First-principles data

OH-terminated amorphous HfO₂ (6.7 OH nm⁻²), surface Hf atom (bonded to 6 O, and to O of the adsorbate; 3.2 Å below the adsorbate-free surface's top heavy atom) beside intact adsorbed tBuCOOH, coverage 0.84 per nm² by HSE06 ΔSCF on r2SCAN+rVV10 geometries (remark: its lab check passed, but had no case like this; one small patch, and a learned potential made the glass; its calibration, in a metal, may not carry over; at best metastable, as a reacted form is lower; less sure for a transition metal in a compound) => core-level Hf 4f7/2 binding energy (from the vacuum level of the adsorbate-free surface, calibrated to one measured line) 20.85 eV
clean (0001) surface of ruthenium, Hf atom (bonded to 4 O, and to Ru of the surface) of intact adsorbed Hf(OMe)4, coverage 0.99 per nm² by PBEsol ΔSCF on r2SCAN+rVV10 geometries (remark: its lab check passed, but had no case like this; its calibration, in a metal, may not carry over; less sure for a transition metal in a compound) => core-level Hf 4f7/2 binding energy (from the Fermi level, calibrated to one measured line) 15.00 eV
α-cristobalite SiO₂(101) slab with single (Q3) silanols at a coverage of 4.9 nm⁻², Hf atom (in Cl3H2HfO3Zr; bonded to 3 O, and to 2 O of the surface) of the adsorbed product of the step Hf-O-H* + ZrCl4 → Hf-O-ZrCl3* + HCl (earlier: HfCl4 binds at O-H and loses Cl as HCl, then H2O replaces the grafted group's Cl with OH, releasing HCl (three times)), coverage 0.61 per nm² by PBEsol ΔSCF on r2SCAN+rVV10 geometries (remark: its lab check passed, but had no case like this; its calibration, in a metal, may not carry over; the product may have lower forms; less sure for a transition metal in a compound) => core-level Hf 4f7/2 binding energy (from the vacuum level of the adsorbate-free surface, calibrated to one measured line) 22.73 eV
a-Si₃N₄ surface at coverages of 4.3 nm⁻² for NH₂ and 4.3 nm⁻² for NH, Hf atom (bonded to 4 F, and to 2 N of the surface) of intact adsorbed HfF4, coverage 0.86 per nm² by HSE06 ΔSCF on r2SCAN+rVV10 geometries (remark: its lab check passed, but had no case like this; one small patch, and a learned potential made the glass; the surface is metastable, as it has a lower form; its calibration, in a metal, may not carry over; less sure for a transition metal in a compound) => core-level Hf 4f7/2 binding energy (from the vacuum level of the adsorbate-free surface, calibrated to one measured line) 21.22 eV